compound  space group  case  method  remark  result
Al₄Pt₂PbO₁₁  P6₃mc, No. 186  -  r2SCAN meta-GGA  -  net magnetic moment 0.00 μB per atom
Ag2SiO3  P212121  temperature: 300  r2SCAN meta-GGA  -  lattice thermal conductivity along c at 300 K by the Boltzmann equation in r2SCAN 1.37 W/(m K)
VLiO₂  C2/m, No. 12  -  r²SCAN+U  -  formation energy -2.48 eV per atom
TlAuGeTe3  P4/mcc  (201) surface  r2SCAN meta-GGA  -  surface energy 0.20 J/m²
V₂AgLuTe₄  P2₁/m, No. 11  -  r2SCAN meta-GGA  -  largest atomic moment 2.59 μB; magnetisation 0.00 T; lead of parallel spins over the best other order -75 meV per magnetic atom
Ga₂InCa₂GeSi₂O₁₂F  P2₁/m, No. 11  -  r2SCAN meta-GGA  -  calculated band gap 4.06 eV
V₂MnSr₃O₈  Pmc2₁, No. 26  -  r2SCAN meta-GGA  -  formation energy -2.86 eV per atom
Zn₃HgAg₂Tl₂As₄Se₁₂  C2, No. 5  temperature: 300  Boltzmann equation in r²SCAN  -  mean lattice thermal conductivity at 300 K by the Boltzmann equation in r2SCAN 0.29 W/(m K); lattice thermal conductivity in its worst direction at 300 K by the Boltzmann equation in r2SCAN 0.29 W/(m K); ratio of the best direction's lattice thermal conductivity to the worst's at 300 K by the Boltzmann equation in r2SCAN 1.02; mean width of the phonons, as a share of their frequency, at 300 K by the Boltzmann equation in r2SCAN 5.52 %; share of the lattice thermal conductivity that is tunnelling between modes at 300 K by the Boltzmann equation in r2SCAN 53.62 %
Hf₃La₄O₁₂  R3̄, No. 148  -  r2SCAN meta-GGA  -  formation energy -3.79 eV per atom
ZrTiRu2Rh2Al2  P4mm  -  HSE06 hybrid DFT  -  formation energy -1.19 eV per atom
B₅CN₄  R3̄m, No. 166  -  a learned potential, on a structure that the potential relaxed and DFT didn't  -  volume by a learned potential, on a structure that it relaxed and DFT didn't 6.01 Å³ per atom; formation energy by a learned potential, on a structure that it relaxed and DFT didn't -0.942 eV per atom; energy above rivals by a learned potential, on a structure that it relaxed and DFT didn't 140 meV per atom
MgSiTeO₆  P312, No. 149  -  HSE06 hybrid DFT  -  formation energy -2.00 eV per atom
NaNi3O6  C2/m  -  r²SCAN+U  -  shear modulus 33.1 GPa; Young's modulus 86.1 GPa
barium digermanate  Pbam, No. 55  -  HSE06 hybrid DFT  -  volume 12.6 Å³ per atom
γ-BiBO  -  -  HSE06 hybrid DFT  -  calculated least direct gap 5.11 eV
(0001)-oriented LaBa₂As₂Cl surface  P3̄m1, No. 164  -  DFT (PBEsol)  -  ionization potential 3.65 eV
Cu₂LuO₄  C2/c, No. 15  temperature: 300  HSE06 hybrid DFT  without scattering by spins  lattice thermal conductivity in its best direction at 300 K by the Boltzmann equation in HSE06 13.86 W/(m K); mean lattice thermal conductivity with one isotope of each element at 300 K by the Boltzmann equation in HSE06 12.35 W/(m K); lattice thermal conductivity along a at 300 K by the Boltzmann equation in HSE06 11.25 W/(m K); lattice thermal conductivity along b at 300 K by the Boltzmann equation in HSE06 11.93 W/(m K); lattice thermal conductivity along c at 300 K by the Boltzmann equation in HSE06 13.57 W/(m K)
Ga₂ZnKP₃  Ama2, No. 40  -  r2SCAN meta-GGA  -  volume 22.1 Å³ per atom
AlSi₂P  R3m, No. 160  carriers: electrons  PBEsol, with HSE06's band energies  -  size of the Seebeck coefficient with 10¹⁸ electrons per cm³, by that model 440 μV/K; electrons' density-of-states mass on HSE06's bands 1.14 mₑ; valley factor of the electrons 5.9
yttrium pyrogermanate  Fd3̄m, No. 227  temperature: 300  Boltzmann equation in PET-MAD, on a structure that the potential relaxed and DFT didn't  -  mean lattice thermal conductivity at 300 K by the Boltzmann equation in a learned potential 8.00 W/(m K); lattice thermal conductivity in its best direction at 300 K by the Boltzmann equation in a learned potential 8.00 W/(m K); lattice thermal conductivity in its worst direction at 300 K by the Boltzmann equation in a learned potential 8.00 W/(m K); ratio of the best direction's lattice thermal conductivity to the worst's at 300 K by the Boltzmann equation in a learned potential 1.00; mean lattice thermal conductivity with one isotope of each element at 300 K by the Boltzmann equation in a learned potential 8.03 W/(m K); mean width of the phonons, as a share of their frequency, at 300 K by the Boltzmann equation in a learned potential 1.88 %
3R-RhCuO₂  -  temperature: 300, mass of: O, mass: 40.0  Boltzmann equation in the hybrid HSE06, with O's mass set to 40  -  share of the lattice thermal conductivity that is tunnelling between modes at 300 K by the Boltzmann equation in HSE06, with one element's mass changed 0.11 %; share of the heat-carrying phonons' scattering that is by four-phonon collisions at 300 K by the Boltzmann equation in HSE06, with one element's mass changed 11.7 %; free path beyond which half of the heat is carried at 300 K by the Boltzmann equation in HSE06, with one element's mass changed 100.8 nm; lattice thermal conductivity along a at 300 K by the Boltzmann equation in HSE06, with one element's mass changed 77.15 W/(m K); lattice thermal conductivity along b at 300 K by the Boltzmann equation in HSE06, with one element's mass changed 77.15 W/(m K); lattice thermal conductivity along c at 300 K by the Boltzmann equation in HSE06, with one element's mass changed 63.69 W/(m K)
MoRh₂O₆  P4₂/mnm, No. 136  -  Meep, on r²SCAN+U  -  wire-grid extinction ratio at 365 nm 17.1 dB; wire-grid transmittance at 365 nm 68 %
2H-NbLiSe₂  -  -  r²SCAN+rVV10  -  formation energy -1.25 eV per atom
(112)-oriented Sn₂KBr₅ surface  I4/mcm, No. 140  -  r²SCAN+rVV10  -  surface energy 0.23 J/m²